Compound, Symmetry, Case, Functional, Result, lab value
Cl2NbO2Rb, P2_1/m, "gap: HSE06, wavelength: 589, thickness: 500", r2SCAN+rVV10, calculated Kane energy of the transition across the least direct gap 0.01 eV, -
Na2SnAs2, Pna21, -, r2SCAN+rVV10, volume 26.8 Å³/atom, -
mercury zinc fluoride (HgZn2F6), P-31m, start: r²SCAN, G₀W₀@r2SCAN, least direct gap by G0W0 from r2SCAN 5.66 eV; excess of the least direct gap over the band gap by G0W0 from r2SCAN 0.23 eV, -
sodium molybdate, Fd-3m, -, r2SCAN+rVV10, change of the mean refractive index with pressure 5.71 10⁻³ per GPa; largest stress-optic coefficient 5.4 per TPa; largest acousto-optic figure of merit for longitudinal sound 1.86 10⁻¹⁵ s³/kg; largest Brillouin figure n⁷p²/ρv 91.8 10⁻⁹ m² s/kg, -
calcium gallium silicide (CaGaSi), P-6m2, "wavelength: 555, thickness: 10", GGA-PBEsol, yellowness b* 5; chroma C* 8; share of sunlight that a flat surface absorbs 51 %; transmittance of daylight through a film 10 nm thick 23 %; width of the hyperbolic range of photon energy 0.12 eV; contrast of the reflectance between polarisations at 555 nm 9 points, -
PbLaSbO6, P312, -, "a calculation of effective masses (r2SCAN on HSE06's structure, without spin-orbit coupling)", "hole mass in the lightest direction 4.00 mₑ; hole mass in the heaviest direction 5.36 mₑ; holes' distance to the next band at their edge 0.12 eV; electrons' least distance to the next band, among the states near their edge 2.26 eV; holes' least distance to the next band, among the states near their edge 0.00 eV", -
BaCdSiTe4, I-4, -, r2SCAN+rVV10, density 5.26 g/cm³; energy above competing phases 19 meV/atom; cohesive energy 3.43 eV/atom, -
AlAsBe4Se4, I-4, -, r2SCAN+rVV10, magnetic moment 0.00 μB/atom, -
Sr-Pd-Al compound SrPd2Al2, P4/nmm, -, r²SCAN, magnetic moment 0.00 μB/atom, -
thallium indium diselenide, R3m, -, HSE, calculated band gap 0.77 eV, TlInSe2 (I4/mcm): band gap = 1.2 eV (indirect)
SrGa2SnO6, C2/m, -, HSE, calculated least direct gap 5.08 eV; density 5.26 g/cm³; energy above competing phases 65 meV/atom, -
AcOI, P4/nmm, -, r2SCAN+D4, magnetic moment 0.00 μB/atom, -